DFT results

## Cu5La (Cmcm), hydrogen at an interstitial site (H_i)
r2SCAN results
E_bind (single H interstitial): 0.47 eV
partial atomic volume of a single added H atom: 2.3 Å³
change in total magnetic moment of the cell on adding one H atom: 0.00 μ_B

## MgZr2N3 (Immm), interstitial H
r2SCAN results
E_bind (single H interstitial): -1.46 eV
partial atomic volume of a single added H atom: 4.5 Å³
change in total magnetic moment of the cell on adding one H atom: 0.00 μ_B

## Cu2DySi2 (I4/mmm), hydrogen at an interstitial site (H_i)
r2SCAN results
remark: 4f moments left out
E_bind (single H interstitial): -0.81 eV
partial atomic volume of a single added H atom: 2.9 Å³
change in total magnetic moment of the cell on adding one H atom: 0.00 μ_B

## IrNdSi3 (I4mm), hydrogen at an interstitial site (H_i)
r2SCAN results
remark: 4f moments left out
E_bind (single H interstitial): -0.58 eV
partial atomic volume of a single added H atom: 3.9 Å³
change in total magnetic moment of the cell on adding one H atom: 0.00 μ_B

## CoThGe2Si (I4mm), hydrogen at an interstitial site (H_i)
r2SCAN results
E_bind (single H interstitial): -0.68 eV
partial atomic volume of a single added H atom: 3.2 Å³
change in total magnetic moment of the cell on adding one H atom: 0.00 μ_B

## PdThY2 (Pnma), hydrogen at an interstitial site (H_i)
r2SCAN results
E_bind (single H interstitial): 0.98 eV
partial atomic volume of a single added H atom: 6.1 Å³
change in total magnetic moment of the cell on adding one H atom: 1.61 μ_B

## Ni2USi2 (I4/mmm), hydrogen at an interstitial site (H_i)
r2SCAN results
E_bind (single H interstitial): -0.36 eV
partial atomic volume of a single added H atom: 2.4 Å³
change in total magnetic moment of the cell on adding one H atom: 0.15 μ_B

## Al6AcBa (Pmma), hydrogen at an interstitial site (H_i)
r2SCAN results
E_bind (single H interstitial): 0.54 eV
partial atomic volume of a single added H atom: -0.8 Å³
change in total magnetic moment of the cell on adding one H atom: 0.00 μ_B

## Zn4Pd13Pr6 (Im-3m), hydrogen at an interstitial site (H_i)
r2SCAN results
remark: 4f moments left out
E_bind (single H interstitial): 0.23 eV
partial atomic volume of a single added H atom: 1.9 Å³
change in total magnetic moment of the cell on adding one H atom: 0.00 μ_B

## Pd3Pr2Ge5 (Ibam), hydrogen at an interstitial site (H_i)
r2SCAN results
remark: 4f moments left out
E_bind (single H interstitial): -0.65 eV
partial atomic volume of a single added H atom: 5.1 Å³
change in total magnetic moment of the cell on adding one H atom: 0.00 μ_B

## NbTaC2 (I4_1/amd), hydrogen at an interstitial site (H_i)
r2SCAN results
E_bind (single H interstitial): -1.80 eV
partial atomic volume of a single added H atom: 3.8 Å³
change in total magnetic moment of the cell on adding one H atom: 0.00 μ_B

## Ni6Si2B (P-62m), hydrogen at an interstitial site (H_i)
r2SCAN results
E_bind (single H interstitial): -0.53 eV
partial atomic volume of a single added H atom: 3.2 Å³
change in total magnetic moment of the cell on adding one H atom: 0.00 μ_B

## PtEr2 (Pnma), hydrogen at an interstitial site (H_i)
r2SCAN results
remark: 4f moments left out
E_bind (single H interstitial): 0.52 eV
partial atomic volume of a single added H atom: 0.9 Å³
change in total magnetic moment of the cell on adding one H atom: 0.00 μ_B

## Re2ScBC (Cmcm), hydrogen at an interstitial site (H_i)
r2SCAN results
E_bind (single H interstitial): -0.86 eV
partial atomic volume of a single added H atom: 2.1 Å³
change in total magnetic moment of the cell on adding one H atom: 0.00 μ_B

## Al3Pt2 (P-3m1), hydrogen at an interstitial site (H_i)
r2SCAN results
E_bind (single H interstitial): -0.80 eV
partial atomic volume of a single added H atom: 2.7 Å³
change in total magnetic moment of the cell on adding one H atom: 0.00 μ_B

## AlCo2Ge2 (P-3m1), hydrogen at an interstitial site (H_i)
BEEF-vdW results
E_bind (single H interstitial): -0.73 eV
partial atomic volume of a single added H atom: 2.9 Å³
change in total magnetic moment of the cell on adding one H atom: 0.00 μ_B

## NbTa2C3 (P6_3/mmc), hydrogen at an interstitial site (H_i)
r2SCAN results
E_bind (single H interstitial): -1.27 eV
partial atomic volume of a single added H atom: 1.9 Å³
change in total magnetic moment of the cell on adding one H atom: 0.00 μ_B

## Al4EuLa (F-43m), hydrogen at an interstitial site (H_i)
r2SCAN results
E_bind (single H interstitial): -0.12 eV
partial atomic volume of a single added H atom: 4.0 Å³
change in total magnetic moment of the cell on adding one H atom: 0.11 μ_B

## Cu2ZrAs2 (P-3m1), hydrogen at an interstitial site (H_i)
r2SCAN results
E_bind (single H interstitial): -1.26 eV
partial atomic volume of a single added H atom: 3.6 Å³
change in total magnetic moment of the cell on adding one H atom: 0.00 μ_B

## D023-Ga3Zr, hydrogen at an interstitial site (H_i)
r2SCAN results
E_bind (single H interstitial): -0.75 eV
partial atomic volume of a single added H atom: 3.5 Å³
change in total magnetic moment of the cell on adding one H atom: 0.00 μ_B

## Nb2CAs MAX phase, hydrogen at an interstitial site (H_i)
r2SCAN results
E_bind (single H interstitial): -1.52 eV
partial atomic volume of a single added H atom: 1.8 Å³
change in total magnetic moment of the cell on adding one H atom: 0.00 μ_B

## Os10Ru2B15 (Cmcm), hydrogen at an interstitial site (H_i)
r2SCAN results
E_bind (single H interstitial): -1.48 eV
partial atomic volume of a single added H atom: 3.3 Å³
change in total magnetic moment of the cell on adding one H atom: 0.00 μ_B

## Tl3PdNi2Y3 (P-62m), hydrogen at an interstitial site (H_i)
r2SCAN results
E_bind (single H interstitial): 0.88 eV
partial atomic volume of a single added H atom: 2.0 Å³
change in total magnetic moment of the cell on adding one H atom: 0.00 μ_B

## Pd2Tm5Sb (I4/mcm), hydrogen at an interstitial site (H_i)
r2SCAN results
remark: 4f moments left out
E_bind (single H interstitial): 1.06 eV
partial atomic volume of a single added H atom: 1.2 Å³
change in total magnetic moment of the cell on adding one H atom: 0.00 μ_B

## Ga4V2Zr (I4/mmm), hydrogen at an interstitial site (H_i)
r2SCAN results
E_bind (single H interstitial): -0.45 eV
partial atomic volume of a single added H atom: 2.6 Å³
change in total magnetic moment of the cell on adding one H atom: 0.00 μ_B

## Re2LuSiC (Cmcm), hydrogen at an interstitial site (H_i)
r2SCAN results
E_bind (single H interstitial): -0.72 eV
partial atomic volume of a single added H atom: 2.3 Å³
change in total magnetic moment of the cell on adding one H atom: 0.00 μ_B

## Al6Sc (Cmmm), hydrogen at an interstitial site (H_i)
r2SCAN results
E_bind (single H interstitial): -0.52 eV
partial atomic volume of a single added H atom: 3.3 Å³
change in total magnetic moment of the cell on adding one H atom: 0.00 μ_B

## Os2B3 (P6_3/mmc), hydrogen at an interstitial site (H_i)
r2SCAN results
E_bind (single H interstitial): -1.85 eV
partial atomic volume of a single added H atom: 3.8 Å³
change in total magnetic moment of the cell on adding one H atom: 0.00 μ_B

## Ni3BeAlSi (Cmcm), interstitial H
r2SCAN results
E_bind (single H interstitial): -0.97 eV
partial atomic volume of a single added H atom: 3.4 Å³
change in total magnetic moment of the cell on adding one H atom: 0.00 μ_B

## Ir3PaB2 (P6/mmm), hydrogen at an interstitial site (H_i)
r2SCAN results
E_bind (single H interstitial): -0.92 eV
partial atomic volume of a single added H atom: 2.7 Å³
change in total magnetic moment of the cell on adding one H atom: -0.50 μ_B

## IrThSi3 (I4mm), hydrogen at an interstitial site (H_i)
r2SCAN results
E_bind (single H interstitial): -0.61 eV
partial atomic volume of a single added H atom: 3.8 Å³
change in total magnetic moment of the cell on adding one H atom: 0.00 μ_B

## Rh3Mg2Ge (P-3m1), hydrogen at an interstitial site (H_i)
PBEsol results
E_bind (single H interstitial): -0.12 eV
partial atomic volume of a single added H atom: 4.1 Å³
change in total magnetic moment of the cell on adding one H atom: 0.00 μ_B